{"compound": "potassium lithium manganese chloride KLiMnCl₆", "space_group": "P312, no. 149", "method": "r²SCAN", "maximum site-projected spin moment [μB]": 2.995}
{"compound": "SrLaAsSe", "space_group": "R3m, no. 160", "system": "bismuth substituting for selenium (BiSe), site fraction 1/7", "method": "rSCAN", "maximum site-projected spin moment [μB]": 0.339}
{"compound": "Li₂CoGeS₄", "space_group": "Pc, no. 7", "method": "WC", "maximum site-projected spin moment [μB]": 2.151}
{"compound": "intermetallic Ca₈AuBi₅", "space_group": "I4̄, no. 82", "system": "neutral vacant bismuth site (VBi) (site 1 of 2), 28-atom simulation cell", "method": "r²SCAN", "maximum site-projected spin moment [μB]": 0.107}